- RuCuGa2 (P4/mmm): r²SCAN net magnetic moment μ 0.00 μB/atom
- YSn3As4 (R-3m): r²SCAN net magnetic moment μ 0.00 μB/atom
- K3InSiS4 (P21): r²SCAN net magnetic moment μ 0.00 μB/atom
- RbYI3 (P6322): r2SCAN+rVV10 net magnetic moment μ 0.00 μB/atom
- Cs2WO4 (C2): r²SCAN net magnetic moment μ 0.00 μB/atom
- RbAsSe2 (Cc): r2SCAN+rVV10 net magnetic moment μ 0.00 μB/atom
- RbPdH3 (Pm-3m): r²SCAN net magnetic moment μ 0.00 μB/atom
- ReRhPt (Pnma): r²SCAN net magnetic moment μ 0.00 μB/atom